First-principles data

SrPd₃CuB (P6/mmm), neutral missing boron atom (VB), 36-atom host supercell, chemical potentials taken from the elemental phases / DFT-HSE06 (remark: doubtful: it includes the strain energy of another functional's geometry) / formation energy: 0.7 eV
Ru₂AgCu₃ (Amm2) / PET-OMat-S (machine-learned potential) / formation energy: 0.4 eV/atom